* titanium nitride (TiN) (Fm$\bar{3}$m), [11$\bar{2}$]-oriented open step on the titanium-terminated (111) face, (375) vicinal, unreconstructed one-layer step, 7.4 Å wide terraces, PBEsol lowest-energy edge termination at midpoint chemical potentials, least-coordinated Ti having 3 neighbours, Δn(N) = +1 per period vs. bulk and terraces: GGA-PBEsol lowering of the step energy by relaxation (per period) 582 meV, number of missing neighbours per period (within 2.53 Å, beyond the terraces') 0.00, step period 5.16 Å, step height 2.43 Å